Computed values

Ag2GeSeS2 in Imm2, neutral Ag vacancy by r2SCAN+rVV10 => net magnetic moment of the vacancy supercell relative to the pristine supercell 0.00 μB
AgBiW₂O₈ in C2/m, #12, neutral vacant oxygen site by r2SCAN => net magnetic moment of the vacancy supercell relative to the pristine supercell 0.00 μB
ScTiO in P4/nmm, neutral O vacancy by r2SCAN => net magnetic moment of the vacancy supercell relative to the pristine supercell 0.42 μB
delafossite SmCuO₂, neutral vacant oxygen site by r2SCAN (remark: 4f moments left out) => net magnetic moment of the vacancy supercell relative to the pristine supercell 0.00 μB
RbZnBr₃ in P2₁, #4, neutral vacant zinc site by r2SCAN => net magnetic moment of the vacancy supercell relative to the pristine supercell 0.00 μB
FeGeSi₃₀ in P1, #1, neutral vacant iron site by r2SCAN => net magnetic moment of the vacancy supercell relative to the pristine supercell 0.00 μB
Sr₂BeN₂ in I4/mmm, #139, neutral vacant nitrogen site by r2SCAN => net magnetic moment of the vacancy supercell relative to the pristine supercell 0.00 μB
MgHgZn₂Se₄ in I4̄2m, #121, neutral vacant selenium site by r2SCAN+rVV10 => net magnetic moment of the vacancy supercell relative to the pristine supercell 0.00 μB
Ag₂SiSeS₂ in Cmc2₁, #36, neutral vacant silver site by r2SCAN+rVV10 => net magnetic moment of the vacancy supercell relative to the pristine supercell 0.00 μB
LaNbN₂ in Pnma, #62, neutral vacant nitrogen site by r2SCAN => net magnetic moment of the vacancy supercell relative to the pristine supercell 0.00 μB
MgIn2Se4 in R-3m, neutral Se vacancy by r2SCAN+rVV10 => net magnetic moment of the vacancy supercell relative to the pristine supercell 0.00 μB
Hg3ZnS4 in P-43m, neutral Zn vacancy by r2SCAN+rVV10 => net magnetic moment of the vacancy supercell relative to the pristine supercell 0.00 μB
K₃Au₃Sb₂ in R3̄m, #166, neutral vacant gold site by r2SCAN => net magnetic moment of the vacancy supercell relative to the pristine supercell 1 μB
LaAu₁₁Ga in C2/m, #12, neutral vacant gallium site by r2SCAN => net magnetic moment of the vacancy supercell relative to the pristine supercell 0.00 μB
Li₄Cu₃Ni₃Te₂O₁₆ in C2, #5, neutral vacant oxygen site by r2SCAN => net magnetic moment of the vacancy supercell relative to the pristine supercell 2 μB
TiSn2O6 in P42/mnm, neutral O vacancy by r2SCAN => net magnetic moment of the vacancy supercell relative to the pristine supercell 0.00 μB
rucklidgeite (PbBi₂Te₄) in R3̄m, #166, neutral vacant tellurium site by r2SCAN+rVV10 => net magnetic moment of the vacancy supercell relative to the pristine supercell 0.00 μB
Zn₅TeSe₄ in I4̄m2, #119, neutral vacant selenium site by r2SCAN => net magnetic moment of the vacancy supercell relative to the pristine supercell 0.00 μB
ζ-Mn₂N, neutral vacant nitrogen site by r2SCAN => net magnetic moment of the vacancy supercell relative to the pristine supercell 0.21 μB
Pd4Cu3Ga2 in I4/mmm, neutral Ga vacancy by r2SCAN => net magnetic moment of the vacancy supercell relative to the pristine supercell 0.00 μB
Cs4AuCl in P2/m, neutral Cl vacancy by r2SCAN+rVV10 => net magnetic moment of the vacancy supercell relative to the pristine supercell 0.00 μB
CaBe₂N₂ in I4/mcm, #140, neutral vacant nitrogen site by r2SCAN+rVV10 => net magnetic moment of the vacancy supercell relative to the pristine supercell 1 μB
K4Sn3Se8 in Ccce, neutral Se vacancy by r2SCAN+rVV10 => net magnetic moment of the vacancy supercell relative to the pristine supercell 0.00 μB
UHf₄N₅ in R3̄m, #166, neutral vacant nitrogen site by r2SCAN => net magnetic moment of the vacancy supercell relative to the pristine supercell 0.00 μB
AgAsS₂ in R3̄, #148, neutral vacant sulfur site by r2SCAN => net magnetic moment of the vacancy supercell relative to the pristine supercell 0.00 μB
Tl₅Ag₄Te₄ in I4/m, #87, neutral vacant silver site by r2SCAN+rVV10 => net magnetic moment of the vacancy supercell relative to the pristine supercell 0.00 μB
Sc₄HfN₅ in I4/mmm, #139, neutral vacant nitrogen site by r2SCAN => net magnetic moment of the vacancy supercell relative to the pristine supercell 0.00 μB
Cu₉Co₃B₈O₂₄ in P1, #1, neutral vacant oxygen site by r2SCAN+U => net magnetic moment of the vacancy supercell relative to the pristine supercell 2 μB
Ca₄Ti₄O₁₁ in P1, #1, neutral vacant oxygen site by r2SCAN+U => net magnetic moment of the vacancy supercell relative to the pristine supercell 0.00 μB
BiGeTe₃ in P3̄1m, #162, neutral vacant bismuth site by r2SCAN+rVV10 => net magnetic moment of the vacancy supercell relative to the pristine supercell 0.87 μB
YInS₃ in Cmc2₁, #36, neutral vacant sulfur site by HSE06+D3 => net magnetic moment of the vacancy supercell relative to the pristine supercell 0.00 μB
AgHg2GaSe4 in I-42m, neutral Ag vacancy by r2SCAN => net magnetic moment of the vacancy supercell relative to the pristine supercell 0.00 μB